When amorphous InGaZnO4 (defect-free) is calculated with r²SCAN (remark: such values missed their lab check, which had only other elements; a learned potential made the glass), the average absolute indium-115 quadrupole coupling constant C_Q (mean of 8 quenched samples) is 200 MHz, the mean ¹¹⁵In NQCC magnitude (C_Q, lowest of 8 quenched configurations) is 184 MHz, the site-averaged absolute QCC (C_Q) of In-115, maximum among 8 quenched structures is 228 MHz and the scatter (1σ) of the mean size of the quadrupole coupling C_Q of ¹¹⁵In (over 8 quenched samples) is 15 MHz.
We ran r2SCAN+rVV10 on the etch step (*O)3SiBr + HCl(g) → (*O)3SiCl + HBr(g) (HCl replacing Br) on hydroxylated α-cristobalite SiO2(101) (4.9 OH/nm², single silanols) (simulation box with 1.63 nm² in-plane area) and found that its highest occupied energy level of the slab relative to vacuum after the reaction step and removal of any gaseous product is -8.22 eV, its E_LUMO − E_vac of the slab (after the step, any gaseous product desorbed) is -1.57 eV and its post-reaction outward dipole of the simulation cell minus that of the pre-reaction surface (any gas-phase product excluded) is 0.01 e Å.